Computed values

- one HCl molecule on suspended monolayer 1H-MoS₂ with a single-ring hole, three Mo and three S columns in top view removed: rev-vdW-DF2 on r2SCAN+rVV10 geometries (remark: r2SCAN+rVV10 missed its lab check on the few such cases measured; the empty sheet may be in a higher spin state; one such state, which may not be the lowest) energy relative to the free gas (dissociated and chemisorbed) -2.04 eV